First-principles data

Formula; Space group; System; Method; Result
Pd6AgYO8; No. 200; -; vdW-DF3-opt2; calculated energy gap between occupied and unoccupied states 0.000 eV
ordered AgInSe0.5Te1.5; No. 5; -; AM05; V/N 32.5 Å3/atom
SnLiRbCl6; No. 149; -; HSE12; calculated band gap E_g 4.91 eV
calcium titanate-type Al2MgO4; -; substitutional Ag on the Mg site (Ag_Mg), 1 in 10; PET-OMat-S (machine-learned potential); energy of substitution 6.44 eV
MgRh3In2; Cmmm; (010) surface, 13.4 Å film; DFT-PBEsol; DOS within ~0.2 eV of E_F 0.456 states/eV per atom
Sc3Mg5; No. 65; substitutional Mn on the Sc site (Mn_Sc) (14-fold site), 1 in 12; DFT-PBEsol; energy of substitution 1.28 eV
Zn3Cd2Mg2S7; No. 1; neutral Mg self-interstitial (Mg_i), 28-atom cell, from the pure elements; DFT-PBEsol; defect formation energy 1.30 eV
GaAg2AuLa4; No. 166; -; PET-OMAD-S (machine-learned potential); lowest ω_opt(Γ) (< 0 if imaginary) 34.51 1/cm
Zn2HgSe2Te; No. 156; -; MACE-MPA-0 (machine-learned potential); lowest ω_opt(Γ) (< 0 if imaginary) 24.31 1/cm
Ni3Ca2O8(110); No. 12; 10.0 Å film; DFT-HSE06; "average nearest-neighbor distance ⟨d_NN⟩ 1.876 Å; slab thickness between the outermost nuclei 8.619 Å; minimum nearest-neighbour distance 1.713 Å"
Cu2Y2Te; No. 187; substitutional Ni on the Cu site (Ni_Cu) (site 2 of 2), 1 in 12; rVV10; DOS within ~0.4 eV of E_F 0.634 states/eV per atom
Mn6CN2; P-31m; neutral Mn vacancy, 27-atom cell; DFT-PBEsol; "DOS within ~0.4 eV of E_F 0.895 states/eV per atom; spin polarization P close to the Fermi level 17.32 %; net magnetic moment of the simulation cell (spin only) 28.33 μ_B; max. atomic spin moment m_s 1.829 μ_B"